Within DFT (PBEsol), tetragonal InGa4P5 [I-4m2] (same cell size and shape as InGa4As5) is found to have a harmonic average of the effective mass of holes over crystal directions of 0.111 mₑ. Within r2SCAN+rVV10, rhombohedral TiSi2N4 [R3m] is found to have a harmonic average of the effective mass of holes over crystal directions of 0.967 mₑ. Within DFT (PBEsol), tetragonal Sr2ZnN2 [I4/mmm] (remark: doubtful) is found to have a harmonic average of the effective mass of holes over crystal directions of 0.740 mₑ. monoclinic NbOBr3 [C2/m] (same cell size and shape as PaOBr3) was studied in DFT (r2SCAN), where its harmonic average of the effective mass of holes over crystal directions equals 3.855 mₑ. InYAl2N4 [P-42m] was studied in r2SCAN+rVV10, where its harmonic average of the effective mass of holes over crystal directions equals 1.314 mₑ. Within DFT (PBE), SiCO4 [C2221] (at 5 GPa) is found to have a harmonic average of the effective mass of holes over crystal directions of 1.905 mₑ. Within WC, tetragonal K2HF [P4/mmm] is found to have a harmonic average of the effective mass of holes over crystal directions of 1.180 mₑ. β-NaS [P63/mmc] (pressure: 6 GPa) was studied in DFT (PBE) (remark: doubtful), where its harmonic average of the effective mass of holes over crystal directions equals 0.875 mₑ. Within DFT (PBE), LiBiZr2O6 [P4/mmm] (remark: doubtful) is found to have a harmonic average of the effective mass of holes over crystal directions of 1.682 mₑ. tetragonal YSc2InN4 [I-4m2] was studied in DFT (PBEsol), where its harmonic average of the effective mass of holes over crystal directions equals 0.392 mₑ. Within DFT (r2SCAN), tetragonal SrAl2HfO6 [P4/mmm] (pressure: 1.5 GPa) is found to have a harmonic average of the effective mass of holes over crystal directions of 0.869 mₑ. rhombohedral BaSr3F8 [R-3m] (+1% (0001) biaxial strain) was studied in WC (remark: doubtful), where its harmonic average of the effective mass of holes over crystal directions equals 2.916 mₑ. Within DFT (PBE), tetragonal Cs3ZnCl5 [I4/mcm] (+1.5% [100] uniaxial strain, lateral dimensions fixed) (remark: doubtful) is found to have a harmonic average of the effective mass of holes over crystal directions of 2.401 mₑ. orthorhombic PbGe2Te3 [Immm] was studied in DFT (r2SCAN) (remark: doubtful), where its harmonic average of the effective mass of holes over crystal directions equals 0.063 mₑ. rhombohedral MgZnTi2O6 [R3] was studied in DFT (PBE) (remark: doubtful), where its harmonic average of the effective mass of holes over crystal directions equals 1.968 mₑ. Within r2SCAN+D3(BJ), Ga4SeS3 [P3m1] is found to have a harmonic average of the effective mass of holes over crystal directions of 0.433 mₑ.